First-principles data

When Fd-3m Ge_(1−x)N_x with x = 1.85% (8.1×10²⁰ substitutional N atoms per cm³) (neutral dopants in a periodic supercell, undoped r2SCAN lattice parameters, without SOC, CBM taken at L) is calculated with LAK on r²SCAN geometries (remark: not checked against measurements), the calculated average position of the impurity-derived gap band with respect to the valence band top is 0.27 eV, the calculated lowest energy of the dopant-induced band in the gap, referenced to the top of the valence band is -0.21 eV, the calculated upper edge of the in-gap impurity band relative to the VBM is 0.73 eV, the filling factor of the impurity band within the energy gap is 50 %, the N-projected weight of the in-gap impurity band is 13 % and the fraction of the in-gap impurity band localized on the nearest neighbors of N is 30 %.
We ran RPBE on interstitial silicon in cubic CoSi (P213, cubic) (remark: not checked against measurements; its lowest form is Si on Co's site plus Co interstitial) and found that its effective defect formation energy in the stoichiometric compound at 300 °C is 5.82 eV and its binding energy (positive if bound) for Si on Co's site and Co interstitial is 1.92 eV.
We ran transition-state theory on r²SCAN+rVV10 on the reaction HfCp(NMe2)3 → C11H22HfN3* + H* (by C-H scission; HfCp(NMe2)3 = (cyclopentadienyl)tris(dimethylamido)hafnium) at a full inhibitor layer of diethyl sulfide (bound by Et2S → C2H5S* + C2H5*; 2.5 per nm²), less one molecule per cell, on bare Ru(0001) slab (cell footprint 1.57 nm², gas pressure set to 10 Pa) (remark: not checked against measurements; with estimated vibrations) and found that its Arrhenius activation energy at 250 °C, relative to the adsorbed state is 0.62 eV, its log10 of the prefactor of the reaction from the adsorbed state in s⁻¹ at 250 °C is 13.1, its lg(k/s⁻¹) for the reaction starting from the adsorbed state, 250 °C is 7.1, its log10 kr (reverse reaction, kr in s⁻¹) at 250 °C is 5.6 and its log10 of the reaction probability at 250 °C is 0.0.
We ran scalar-relativistic LDA on the Tc–Pb pair (neutral atoms, isolated) (lowest-energy state found, zero impact parameter, as a function of c.m. collision energy) (remark: not checked against measurements) and found that its turning-point distance for a collision energy of 300 eV is 0.992 Å, its turning-point distance for a collision energy of 1000 eV is 0.746 Å and its turning-point distance for a collision energy of 3000 eV is 0.547 Å.
When the reaction CuCl* + Al* → AlCl* + Cu* on Al-terminated θ-CuAl2(001) precovered with 15.7 Al per nm² (1.46 nm² cell) is calculated with rev-vdW-DF2 (remark: this method missed its lab check on clean surfaces' barriers; the surface itself rearranges; an adsorbed state may be short-lived; the barrier may be too low, as DFT didn't follow the whole path; only an estimate, as no saddle converged), the activation barrier for the back reaction starting from separately adsorbed products is 0.82 eV.
When the gas-phase dissociative electron attachment e⁻ + GeH2Me → GeHMe⁻ + H is calculated with ωB97M-V//ωB97X-D3(BJ) (remark: not checked against measurements), the thermochemical onset at 0 K is 1.60 eV.
When the reaction O-H* + Hf(NMe2)4 → O-Hf(NMe2)3* + HNMe2 (Hf(NMe2)4 = tetrakis(dimethylamido)hafnium) at a full inhibitor layer of acetic acid (bound by AcOH + OH* → C2H3O2* + H2O; 3.4 per nm²), less one molecule per cell, on amorphous WO3 with 4.1 OH per nm² (a model of tungsten's native oxide) (1.46 nm² cell, gas at 10 Pa) is calculated with transition-state theory on r²SCAN+rVV10 (remark: not checked against measurements; from a constrained structure, not a true saddle; may be too low, as electrons probably enter the slab's coarsely sampled conduction band; one patch of a glass that a learned potential made; the constraint may raise the top; with estimated vibrations), the Arrhenius activation energy at 250 °C, relative to the adsorbed state is 0.64 eV, the log10 of the prefactor of the reaction from the adsorbed state in s⁻¹ at 250 °C is 13.2, the lg(k/s⁻¹) for the reaction starting from the adsorbed state, 250 °C is 7.0, the log10 kr (reverse reaction, kr in s⁻¹) at 250 °C is 3.8 and the log10 of the reaction probability at 250 °C is -0.9.
When rhenium on a lattice site in cubic Mo (Im-3m, cubic) is calculated with LAK + defect scattering theory (remark: spin-orbit coupling would change it), the dilute-limit defect resistivity per at.% is 0.217 μΩ cm per at.%.
When an In atom (bonded to 5 O; to 6 O without the defect; 2.61 Å from the defect) at an O vacancy holding one H (charge +1; as H on metal; the missing O was bonded to 2 In and 2 Zn; nearest metals Zn at 1.8 Å, Zn at 2.3 Å, In at 2.5 Å, In at 2.6 Å and Zn at 2.8 Å) in amorphous indium zinc oxide with an atomic In:Zn ratio of 1:3 is calculated with r2SCAN meta-GGA (remark: not checked against measurements; a learned potential made the glass; without the cell's charged background, about 0.2 eV higher per unit of positive charge; with the core hole its sign may differ), the initial-state contribution to the In 1s binding energy shift from the average over In atoms in the defect-free film is -0.22 eV and the In 1s binding energy shift in the initial-state approximation, relative to the same atom without the defect is 0.17 eV.
We ran HSE06 hybrid DFT on a pair made of a phosphorus-for-silicon substitution and a fluorine-for-oxygen substitution in alpha-quartz SiO2 (charge -1, spin 1/2, about C1 symmetry, nucleus: O with 1 Si at 1.60 Å and 1 P at 1.74 Å, 1.74 Å from the atom with the most spin) (remark: this charge is never the stable one) and found that its isotropic ¹⁷O hyperfine constant A_iso is -135 MHz, its anisotropic ¹⁷O hyperfine coupling constant b (A∥ = a + 2b) is -18.3 MHz, its CQ(¹⁷O) is -6.10 MHz, its asymmetry parameter η is 0.33, its net unpaired spin inside the atomic Voronoi polyhedron is 0.121 electrons and its s contribution to the site's PAW-sphere spin magnetisation is 0.015 electrons.
We ran r2SCAN meta-GGA on an O atom (bonded to 2 In and 1 Zn; 2.92 Å from the defect) at interstitial H (charge -1; as H on metal; nearest metals In at 1.9 Å, In at 2.0 Å, Zn at 3.1 Å, Zn at 3.3 Å and Zn at 3.5 Å) in amorphous In-Ga-Zn oxide (In:Ga:Zn = 2:1:2) (remark: not checked against measurements; a learned potential made the glass; usually not the lowest form at this charge; includes a lasting rearrangement of the glass; without the cell's charged background, about 0.2 eV higher per unit of positive charge; with the core hole its sign may differ) and found that its initial-state contribution to the O 1s binding energy shift from the average over O atoms in the defect-free film is -0.76 eV and its O 1s binding energy shift in the initial-state approximation, relative to the same atom without the defect is -0.21 eV.
When a cobalt-for-silicon substitution in 3C-SiC (F-43m, cubic) (ground-state structure at each charge state q) is calculated with DD-r²SCAN (remark: not checked against measurements), the relaxation volume in charge state 0 is 1.4 Å³, the lower bound over defect orientations of the formation energy change per unit tensile biaxial strain in the (001) plane, defect charge 0 is -39 meV/%, the maximum dE_f/dε over defect orientations for biaxial tensile strain in the (001) plane, charge state 0 is -5 meV/%, the strain derivative of the defect formation energy for uniaxial stress along [110] (tensile strain positive), charge state 0, minimum over defect orientations is -21 meV/% and the highest slope of formation energy vs. tensile strain among defect orientations, uniaxial stress along [110], charge 0 is -3 meV/%.
When the capture of a free electron by vapor-phase Zr(SH)3 with dissociation to Zr(SH)2⁻ + SH is calculated with r²SCAN-D4//ωB97X-D3(BJ) (remark: not checked against measurements), the thermochemical onset at 0 K is 2.72 eV.
When a suspended 1.7 nm diameter [100]-oriented nanowire of cubic W (Im-3m, cubic) (45 atoms/cell, 300 K, I ∥ wire axis) is calculated with RPBE on rescaled r²SCAN geometries (remark: not checked against measurements; the k-mesh may miscount a channel), the ballistic conductance Gb is 26.5 G₀, the ballistic conductance per unit cross-sectional area is 0.893 ×10¹⁵ S/m², the ballistic conductance per area normalized to the bulk value is 0.991 and the electrical conductivity normalized to the bulk value for the same constant relaxation time is 0.533.
We ran r²SCAN with a full core hole on an O atom (neighbours Ga at 1.82 Å (which has 4 O), Ga at 1.83 Å (4 O), Zn at 2.06 Å (4 O); 3.9 Å from the defect) at an O vacancy (charge 0; the missing O was bonded to 1 In, 1 Ga and 1 Zn; nearest metals Zn at 1.7 Å, In at 2.0 Å, Ga at 2.6 Å, Zn at 3.2 Å and Ga at 3.6 Å) in a-InGaZnO (In:Ga:Zn = 1:3:2) (smeared by 1 eV, energy axis anchored to the peak position measured for ZnO) (remark: such values missed their lab check; a learned potential made the glass) and found that its oxygen K-edge photoabsorption onset (defined by σ reaching 0.25 Mb) is 532.64 eV, its O K-edge XAS centroid (528–548 eV) is 538.67 eV, its 1st peak energy in O K-XANES (of 3 peaks) is 534.6 eV, its energy of the 2nd of 3 peaks in the O K-edge XANES is 537.0 eV and its O K-edge XAS peak energy E_peak (3rd of 3) is 541.0 eV.
We ran r2SCAN meta-GGA on a zinc-for-yttrium substitution in C-type Y2O3 (24d Wyckoff site with 6 oxygen neighbors, average site–O distance 2.28 Å) and found that its nearest-neighbour distance dNN of Zn (neighbour: O), charge +2 is 2.02 Å, its Zn off-site displacement, q = +2 is 0.58 Å, its nearest-neighbour distance dNN of Zn (neighbour: O), charge 0 is 2.00 Å, its Zn off-site displacement, q = 0 is 0.23 Å, its nearest-neighbour distance dNN of Zn (neighbour: O), charge -3 is 2.05 Å and its Zn off-site displacement, q = -3 is 1.32 Å.